{"formula": "Mo2Si6W", "sg": "#21", "xc": "r2SCAN+rVV10+SOC", "remark": "doubtful: it includes the strain energy of another functional's geometry", "formation energy per atom [eV/atom]": -0.4}